Computed values

1. gaseous MoF3Cl3⁻, doublet, anion of: trichlorotrifluoromolybdenum: ωB97X-D3(BJ) min. Mo-F distance (centre to ligand) 1.834 Å, longest Mo(center)–F(ligand) distance 1.889 Å, Mo–Cl distance (center to ligand) 2.343 Å, min ∠Cl-Mo-Cl 91 degrees, maximum Cl-Mo-Cl angle 178 degrees, smallest ∠(Cl–Mo–F) 89 degrees
2. gaseous MoF5(OH)⁺, doublet, cation of: pentafluoro(hydroxo)molybdenum: ωB97X-D3(BJ) min. Mo-F distance (centre to ligand) 1.753 Å, longest Mo(center)–F(ligand) distance 1.786 Å, molybdenum–oxygen distance 2.276 Å, min ∠F-Mo-F 88 degrees, maximum F-Mo-F angle 161 degrees, smallest ∠(F–Mo–O) 77 degrees